Computed values

Q: What does r2SCAN meta-GGA give for V5RbSe8 (space group C2/m)?
A: The states at the Fermi level per eV per atom of its element (V 3d) is 0.39 and the states at the Fermi level per eV per atom of its element (Se 4p) is 0.081.

Task: estimate the r2SCAN meta-GGA result for Ga4Ag5 (space group Immm).
Answer: states at the Fermi level per eV per atom of its element (Ag 4d) 0.055, states at the Fermi level per eV per atom of its element (Ga 4s) 0.13 and states at the Fermi level per eV per atom of its element (Ga 4p) 0.36

Q: What does r2SCAN meta-GGA give for Fe4SrSi6 (space group I-42m)?
A: The states at the Fermi level per eV per atom of its element (Sr 4d) is 0.032, the states at the Fermi level per eV per atom of its element (Fe 3d) is 0.13 and the states at the Fermi level per eV per atom of its element (Si 3p) is 0.025.

Q: What does r2SCAN meta-GGA give for Ga5Ir (space group I4/mcm)?
A: The states at the Fermi level per eV per atom of its element (Ir 5d) is 0.21, the states at the Fermi level per eV per atom of its element (Ga 4s) is 0.071 and the states at the Fermi level per eV per atom of its element (Ga 4p) is 0.26.

Task: estimate the r2SCAN meta-GGA result for Bi2VHf6 (space group P-62m).
Answer: states at the Fermi level per eV per atom of its element (Hf 5d) 0.56, states at the Fermi level per eV per atom of its element (V 3d) 0.84, states at the Fermi level per eV per atom of its element (Bi 6s) 0.004 and states at the Fermi level per eV per atom of its element (Bi 6p) 0.055

Q: What does r2SCAN meta-GGA give for InCu2Y6 (space group Immm)?
A: The states at the Fermi level per eV per atom of its element (Y 4d) is 0.84, the states at the Fermi level per eV per atom of its element (Cu 3d) is 0.087, the states at the Fermi level per eV per atom of its element (In 5s) is 0.018 and the states at the Fermi level per eV per atom of its element (In 5p) is 0.33.

Q: What does r2SCAN meta-GGA give for Ga4PdY (space group Cmcm)?
A: The states at the Fermi level per eV per atom of its element (Y 4d) is 0.41, the states at the Fermi level per eV per atom of its element (Pd 4d) is 0.14, the states at the Fermi level per eV per atom of its element (Ga 4s) is 0.044 and the states at the Fermi level per eV per atom of its element (Ga 4p) is 0.19.

Task: estimate the r2SCAN meta-GGA result for Ga4ZnAg3La2 (space group P-4m2).
Answer: states at the Fermi level per eV per atom of its element (La 5d) 0.91, states at the Fermi level per eV per atom of its element (La 4f) 0.093, states at the Fermi level per eV per atom of its element (Ag 4d) 0.083, states at the Fermi level per eV per atom of its element (Zn 3d) 0.012, states at the Fermi level per eV per atom of its element (Ga 4s) 0.038 and states at the Fermi level per eV per atom of its element (Ga 4p) 0.47

Q: What does r2SCAN meta-GGA give for NiRh2Pt6 (space group C2/m)?
A: The states at the Fermi level per eV per atom of its element (Ni 3d) is 0.64, the states at the Fermi level per eV per atom of its element (Rh 4d) is 1.46 and the states at the Fermi level per eV per atom of its element (Pt 5d) is 0.93.

Task: estimate the r2SCAN meta-GGA result for Zn2Au3Ti (space group P4/mmm).
Answer: states at the Fermi level per eV per atom of its element (Ti 3d) 1.24, states at the Fermi level per eV per atom of its element (Au 5d) 0.085 and states at the Fermi level per eV per atom of its element (Zn 3d) 0.005

Task: estimate the r²SCAN+rVV10 result for Bi6In2Ba5 (space group Pbam).
Answer: states at the Fermi level per eV per atom of its element (Ba 5d) 0.019, states at the Fermi level per eV per atom of its element (In 5s) 0.013, states at the Fermi level per eV per atom of its element (In 5p) 0.008, states at the Fermi level per eV per atom of its element (Bi 6s) 0.002 and states at the Fermi level per eV per atom of its element (Bi 6p) 0.054

Q: What does r2SCAN meta-GGA give for Pd6NiV2 (space group Fmmm)?
A: The states at the Fermi level per eV per atom of its element (V 3d) is 1.25, the states at the Fermi level per eV per atom of its element (Ni 3d) is 0.92 and the states at the Fermi level per eV per atom of its element (Pd 4d) is 0.34.

Q: What does r2SCAN meta-GGA give for AlIr2LaB (space group Cmcm)?
A: The states at the Fermi level per eV per atom of its element (La 5d) is 0.57, the states at the Fermi level per eV per atom of its element (La 4f) is 0.077, the states at the Fermi level per eV per atom of its element (Ir 5d) is 0.43, the states at the Fermi level per eV per atom of its element (Al 3p) is 0.41 and the states at the Fermi level per eV per atom of its element (B 2p) is 0.27.

Task: estimate the r2SCAN meta-GGA result for MgFe4As12 (space group Im-3).
Answer: states at the Fermi level per eV per atom of its element (Fe 3d) 0.58, states at the Fermi level per eV per atom of its element (As 4s) 0.020 and states at the Fermi level per eV per atom of its element (As 4p) 0.15

Task: estimate the r2SCAN meta-GGA result for V4WS8 (space group P63/mmc).
Answer: states at the Fermi level per eV per atom of its element (W 5d) 0.36, states at the Fermi level per eV per atom of its element (V 3d) 0.10 and states at the Fermi level per eV per atom of its element (S 3p) 0.010

Q: What does r2SCAN meta-GGA give for Ag5Mg3 (space group Cmmm)?
A: The states at the Fermi level per eV per atom of its element (Ag 4d) is 0.031.

Task: estimate the r2SCAN meta-GGA result for Sn4CoY2 (space group Amm2).
Answer: states at the Fermi level per eV per atom of its element (Y 4d) 0.59, states at the Fermi level per eV per atom of its element (Co 3d) 1.14, states at the Fermi level per eV per atom of its element (Sn 5s) 0.057 and states at the Fermi level per eV per atom of its element (Sn 5p) 0.29

Task: estimate the r²SCAN+rVV10 result for In5MgSe8 (space group F-43m).
Answer: states at the Fermi level per eV per atom of its element (In 5s) 0.22, states at the Fermi level per eV per atom of its element (In 5p) 0.076 and states at the Fermi level per eV per atom of its element (Se 4p) 0.12

Task: estimate the r2SCAN meta-GGA result for simple cubic arsenic.
Answer: states at the Fermi level per eV per atom of its element (As 4s) 0.049 and states at the Fermi level per eV per atom of its element (As 4p) 0.33

Task: estimate the r2SCAN meta-GGA result for BiIn2Pt8 (space group P4/mmm).
Answer: states at the Fermi level per eV per atom of its element (Pt 5d) 0.52, states at the Fermi level per eV per atom of its element (In 5s) 0.095, states at the Fermi level per eV per atom of its element (In 5p) 0.098, states at the Fermi level per eV per atom of its element (Bi 6s) 0.012 and states at the Fermi level per eV per atom of its element (Bi 6p) 0.23

Q: What does r²SCAN+rVV10 give for NpTlRb2Se4 (space group P2/m)?
A: The states at the Fermi level per eV per atom of its element (Tl 6s) is 0.38, the states at the Fermi level per eV per atom of its element (Tl 6p) is 0.012, the states at the Fermi level per eV per atom of its element (Np 6d) is 0.19, the states at the Fermi level per eV per atom of its element (Np 5f) is 0.51 and the states at the Fermi level per eV per atom of its element (Se 4p) is 0.18.

Q: What does r2SCAN meta-GGA give for InZn2V (space group P4/mmm)?
A: The states at the Fermi level per eV per atom of its element (V 3d) is 0.91, the states at the Fermi level per eV per atom of its element (Zn 3d) is 0.009, the states at the Fermi level per eV per atom of its element (In 5s) is 0.021 and the states at the Fermi level per eV per atom of its element (In 5p) is 0.24.

Task: estimate the r2SCAN meta-GGA result for Hg2Ag2CsF7 (space group I4/mmm).
Answer: states at the Fermi level per eV per atom of its element (Ag 4d) 0.10, states at the Fermi level per eV per atom of its element (Hg 5d) 0.00 and states at the Fermi level per eV per atom of its element (F 2p) 0.011

Q: What does r2SCAN meta-GGA give for YRh6Zn5 (space group Immm)?
A: The states at the Fermi level per eV per atom of its element (Y 4d) is 0.21, the states at the Fermi level per eV per atom of its element (Rh 4d) is 0.61 and the states at the Fermi level per eV per atom of its element (Zn 3d) is 0.017.

Q: What does r2SCAN meta-GGA give for Ca2Zn5Al (space group Cmcm)?
A: The states at the Fermi level per eV per atom of its element (Ca 3d) is 0.66, the states at the Fermi level per eV per atom of its element (Zn 3d) is 0.008 and the states at the Fermi level per eV per atom of its element (Al 3p) is 0.76.

Task: estimate the r2SCAN meta-GGA result for CdAg2Ca5 (space group I4/mcm).
Answer: states at the Fermi level per eV per atom of its element (Ca 3d) 0.59, states at the Fermi level per eV per atom of its element (Ag 4d) 0.025 and states at the Fermi level per eV per atom of its element (Cd 4d) 0.006

Q: What does r2SCAN meta-GGA give for InAu2CaBa (space group I-4m2)?
A: The states at the Fermi level per eV per atom of its element (Ba 5d) is 0.60, the states at the Fermi level per eV per atom of its element (Ca 3d) is 0.47, the states at the Fermi level per eV per atom of its element (Au 5d) is 0.069, the states at the Fermi level per eV per atom of its element (In 5s) is 0.054 and the states at the Fermi level per eV per atom of its element (In 5p) is 0.79.

Task: estimate the r2SCAN meta-GGA result for Ca3Ni4Zn4 (space group I-43m).
Answer: states at the Fermi level per eV per atom of its element (Ca 3d) 0.59, states at the Fermi level per eV per atom of its element (Ni 3d) 0.74 and states at the Fermi level per eV per atom of its element (Zn 3d) 0.015

Task: estimate the r2SCAN meta-GGA result for Al3ZnLi4 (space group P-4m2).
Answer: states at the Fermi level per eV per atom of its element (Zn 3d) 0.007 and states at the Fermi level per eV per atom of its element (Al 3p) 0.33

Task: estimate the r2SCAN meta-GGA result for ZnGa3Al3 (space group P63/m).
Answer: states at the Fermi level per eV per atom of its element (Zn 3d) 0.015, states at the Fermi level per eV per atom of its element (Ga 4s) 0.12, states at the Fermi level per eV per atom of its element (Ga 4p) 0.25 and states at the Fermi level per eV per atom of its element (Al 3p) 0.26

Task: estimate the r2SCAN meta-GGA result for Y3Zr7Ir4 (space group C2/m).
Answer: states at the Fermi level per eV per atom of its element (Y 4d) 0.87, states at the Fermi level per eV per atom of its element (Zr 4d) 0.87 and states at the Fermi level per eV per atom of its element (Ir 5d) 0.23

Q: What does r²SCAN+U give for SnAmCrEuO6 (space group F-43m)?
A: The states at the Fermi level per eV per atom of its element (Sn 5p) is 0.00 and the states at the Fermi level per eV per atom of its element (O 2p) is 0.080.